K12SiTe3F10 [Im-3m, no. 229]; G₀W₀@r²SCAN; offset of the lowest direct bandgap above the fundamental bandgap in one-shot GW before excitonic corrections 0.00 eV
TaZnGaAl [Pmmm]; r²SCAN; E_form -0.16 eV/atom
TaTi2ScZn2O10 [Pbcm, no. 57]; r²SCANh; atomic volume 12.0 Å3/atom
LiInF4 [Pbcn]; r²SCAN+rVV10; ρ 4.82 g/cm³; decomposition energy (negative if stable) 9 meV/atom; cohesion energy 4.29 eV/atom